bare Al(111), surface Al atom (bonded to 8 Al, and to Pt of the adsorbate; level with the adsorbate-free surface's top heavy atom) beside reacted Pt(MeCp)Me3 (split into C3H9Pt (on Al) and C6H7 (on Al)), coverage 0.91 per nm²
functional: PBEsol ΔSCF on r²SCAN+rVV10 geometries
remark: its lab check passed, but had no case like this; other products may be lower
Al 2p3/2 core-level binding energy relative to EF (calibrated against one experimental peak): 72.86 eV
Al 2p3/2 chemical shift referenced to the substrate's own Al 2p3/2 line: 0.22 eV